Simulation summary

Formula  Symmetry  System  Functional  Remark  Formation enthalpy [eV per atom]  experimental value
Sn2SiGe3N8  Pm  -  optB86b-vdW  doubtful: it includes the strain energy of another functional's geometry  -0.09  -
LuNi2Ge2  I4/mmm  -  PBE  -  -0.62  -
ZnGeO3 (zinc metagermanate)  #72  -  PBEsol  doubtful: it includes the strain energy of another functional's geometry  -1.55  -
MoReS3Se  #6  2D form, 1 monolayer  PET-MAD-S 1.6 (machine-learned potential)  doubtful: it includes the strain energy of another functional's geometry  -0.62  -
MoTe4W  #8  2D form, 1 monolayer  r2SCAN+rVV10  -  -0.11  -
MoSe4Ta  #12  -  PBE+D3(BJ)  -  -0.74  -
monoclinic H2KN  #11  -  MACE-MPA-0+D3(BJ) (machine-learned potential)  -  -0.53  formation enthalpy = -28.3 kcal/mol, or -0.307 eV/atom (298 K)
Hf3O8Zr  #12  -  revPBE  doubtful: it includes the strain energy of another functional's geometry  -3.29  -
Fe3Ni2Au3  P2/m  -  PET-OMat-S (machine-learned potential)  -  0.11  -
Mo2S3Te  #8  -  PBE+D3(BJ)  -  -0.81  -
STeW  #160  2D form, 1 monolayer  LDA  -  -0.47  -
GaIn3Se2Te2  #8  2D form, 1 monolayer  PET-OMat-S+D3(BJ) (machine-learned potential)  -  -0.31  -
CuO4Sn3  #107  2D form, 1 monolayer  MACE-MPA-0 (machine-learned potential)  doubtful: it includes the strain energy of another functional's geometry  -1.17  -
Al2GaInO6  #8  -  LDA  -  -2.60  -
CoSn2 (cobalt distannide)  #140  -  LDA  doubtful: it includes the strain energy of another functional's geometry  -0.17  -
Hf4Ni4Pb3Si  #215  -  PBEsol  -  -0.46  -
MoS2Te2W  #6  -  PBE+D3(BJ)  -  -0.55  -
O5TaV  #11  -  PBEsol  -  -2.61  -
HfN8Ti6Zr  #10  -  PET-MAD-S 1.6 (machine-learned potential)  -  -1.95  -
GaSe (gallium selenide)  -  2D form  PBE  doubtful: it includes the strain energy of another functional's geometry  -0.59  -
AlAs6Ga3In2  #8  -  PBEsol  -  -0.27  -
Cu2Hf4LiNaSe10  #38  -  r²SCAN  doubtful: it includes the strain energy of another functional's geometry  -1.32  -
Hf2S4Se2Zr  #12  -  PET-OMat-S+D3(BJ) (machine-learned potential)  -  -1.57  -
TiSiO4 (titanium orthosilicate)  #65  -  PBE  -  -2.76  -
2H-molybdenum ditelluride  -  2D form, 1 monolayer  LDA  -  -0.24  -
Se8TaV  #89  -  PET-OMat-S (machine-learned potential)  -  -0.45  -
O3-NaCoO2  R-3m  -  PBEsol  -  -1.37  -
HfO9Pb3TiZr  #156  -  WC  doubtful: it includes the strain energy of another functional's geometry  -2.51  -
yuanjiangite (AuSn)  -  -  r2SCAN+D3(BJ)-ATM  doubtful: it includes the strain energy of another functional's geometry  -0.13  formation enthalpy = -31 kJ/mol, or -0.16 eV/atom (nickel arsenide structure)
Ga3InS6  #146  -  PBE  -  -0.50  -
Cu2WP2Cl2  Fmm2  sheet, 1 layer  SevenNet-0+D3(BJ) (machine-learned potential)  -  0.05  -
Br2Cd3Cl2F2  #69  -  r²SCAN  -  -1.52  -